DFT results

Q: What does r2SCAN give for BaSi(PO4)2 [C2/m]?
A: The hole Fröhlich polaron binding energy is 396 meV and the electron Fröhlich polaron binding energy is 177 meV.

Task: estimate the r²SCAN+U result for perovskite NdTiO3 (remark: 4f levels left out).
Answer: calculated smallest valence-to-conduction band separation at the same k-point 0.99 eV

Q: What does r2SCAN give for Y2Ga2Te [R-3m, #166]?
A: The critical temperature for superconductivity with Coulomb parameter μ* = 0.10 is 0.00 K and the critical temperature for superconductivity with Coulomb parameter μ* = 0.16 is 0.00 K.

Task: estimate the r2SCAN result for MgAl2 [I41/amd, #141].
Answer: critical temperature for superconductivity with Coulomb parameter μ* = 0.10 2.0 K and critical temperature for superconductivity with Coulomb parameter μ* = 0.16 0.45 K

Task: estimate the r2SCAN result for Y9In3N2 [P-3m1, #164].
Answer: net magnetization 0.064 T and spin polarization at E_F 30 %

Task: estimate the r²SCAN+U result for Ba2Cu2NiF12 [P-1, #2].
Answer: energy above the hull (EAH) 0.0 meV/atom and crystal density 5.11 g/cm^3

Q: What does r2SCAN give for holmium hydride oxide [F-43m, #216]?
A: The band center of the strongest IR absorption is 336 cm-1, the integrated IR intensity (strongest peak) is 2280 km/mol, the infrared intensity sum is 4316 km/mol and the highest polar longitudinal optical phonon frequency is 1231 cm-1.

Q: What does r2SCAN give for Y3CuGeS7 [P63]?
A: The RMS displacement per Cartesian direction of S atoms at 0 K is 5.1 pm, the RMS displacement per Cartesian direction of S atoms at room temperature is 8.9 pm, the RMS displacement per Cartesian direction of Cu atoms at 0 K is 5.0 pm, the RMS displacement per Cartesian direction of Cu atoms at room temperature is 11.0 pm, the RMS displacement per Cartesian direction of Ge atoms at 0 K is 4.0 pm and the RMS displacement per Cartesian direction of Ge atoms at room temperature is 8.1 pm.